| formula | space group | case | method | work function φ [eV] |
|---|---|---|---|---|
| ZrTi2Nb2N5 | I4mm | (110) face, 8.7 Å film | r²SCAN+D3(BJ) | 2.53 |
| AuCuIn4 | P4/mmm | (101) surface, 7.4 Å film | r2SCAN | 4.05 |
| Pt7AlGe2 | I4/mmm | (100) face, 6.0 Å film | HSE06 | 5.00 |
| MoSi2-type Ti2Pd | I4/mmm | (101) face, 11.8 Å film | r2SCAN | 3.24 |